Simulation summary

With r²SCAN, we obtain for AgTaS$_3$ (Cmcm) an axial strain ε$_a$ (%) at a volume strain of 1% of 0.31, a percentage b-axis strain at 1% volumetric strain of 0.57 and a Δc/c$_0$ in percent at a ΔV/V$_0$ of 1% of 0.12.

Calculations on ZnAlAsS (R3m) with r2SCAN with spin–orbit coupling yield an intrinsic Seebeck coefficient along the a axis at 900 K of -334 μV K⁻¹ and an intrinsic c-axis thermopower at 900 K of -952 μV K⁻¹.